Simulation summary

Q: What does r2SCAN meta-GGA give for La6LuSc in Pmm2 (m/n superlattice, m = 3, n = 3)?
A: The mean distance from Lu to its 12 nearest neighbours is 3.676 Å.